Simulation summary

| Crystal | Symmetry | Case | Theory | Remark | Substitution energy [eV] |
|---|---|---|---|---|---|
| ScAl2N3 | Cm, monoclinic | Y_Sc defect (site 2 of 2), 1 in 6 | LDA | doubtful: it includes the strain energy of another functional's geometry | 1.12 |
| MgCd4Zn3S8 | Pm | Hg substituting for Cd (site 3 of 4), 1 in 8 | PET-MAD-S 1.6+D3(BJ) (machine-learned potential) | - | 1.20 |
| ordered Zr0.5Ti0.5MoSi2 | Pmm2, orthorhombic | Ta_Zr defect, 1 in 4 | HSE06 | doubtful: it includes the strain energy of another functional's geometry | 0.04 |
| Mn2Fe4PdNi5 | P2/m, monoclinic | Co_Mn defect, 1 in 4 | r²SCAN | - | 0.20 |
| BaSi2 (barium disilicide) | P6/mmm, hexagonal | W_Si defect, 1 in 24 | r2SCAN-L | doubtful: it includes the strain energy of another functional's geometry | 1.43 |
| YScAgCu | P4mm, tetragonal | Pd_Cu defect, 1 in 8 | LDA | doubtful: it includes the strain energy of another functional's geometry | -1.46 |
| TlCuMnSe2 | I-4m2 | Bi substituting for Mn, 1 in 5 | r2SCAN+rVV10 | not the ground state | 2.43 |
| CaSi3 | I4/mmm, tetragonal | As_Si defect (site 2 of 2), 1 in 48 | r²SCAN | - | -0.45 |
| Y3PdAg2 | P4/mmm, tetragonal | Ni_Pd defect, 1 in 4 | vdW-DF-C09 | doubtful: it includes the strain energy of another functional's geometry | 1.09 |
| Mg2Cd4SSe5 | Pm, monoclinic | Te_Se defect (site 1 of 5), 1 in 10 | mBEEF | doubtful: it includes the strain energy of another functional's geometry | 0.59 |
| Hf2AuN | P6_3/mmc, hexagonal | Sb_Au defect, 1 in 8 | MS1 | doubtful: it includes the strain energy of another functional's geometry | 0.11 |
| UReB3 | P6_3/mmc, hexagonal | La_U defect, 1 in 6 | GGA-PBEsol | - | 1.48 |
| SrPdF4 | I4/mcm | Pb substituting for Sr, 1 in 4 | r²SCAN | - | 5.05 |
| MgMnSn4 | Fmmm, orthorhombic | Fe_Mn defect, 1 in 4 | r²SCAN | - | 0.48 |
| AgCu2O4 | C2/c | N substituting for O, 1 in 16 | r²SCAN | - | 3.12 |
| Sc2Ni3Zn | P6_3/mmc, hexagonal | Ti_Sc defect, 1 in 12 | PET-OMAD-S (machine-learned potential) | - | 0.55 |